Computed values

r²SCAN with HSE06 band edges gives a palladium substitutional on zirconium in zirconia (P42/nmc) (dopant-favourable growth limit, (Δμ_Pd, Δμ_Zr) = (-0.08, -8.96) eV with respect to the elements) (remark: not checked against measurements) a defect formation energy at the valence band maximum (q = -1) of 5.07 eV, a defect formation energy at the valence band maximum (q = -2) of 7.82 eV, a defect formation energy at the valence band maximum (q = -3) of 11.72 eV, a defect formation energy at the valence band maximum (q = -4) of 15.97 eV and a formation energy ΔEf with the Fermi level at the center of the bandgap of 2.11 eV.